Calculated properties

tetragonal VNa₃O₄ [I4̄2m, #121], +1.6% biaxial strain parallel to (001) | PBE (remark: without LO-TO splitting) | top zone-centre optical mode: 800 cm-1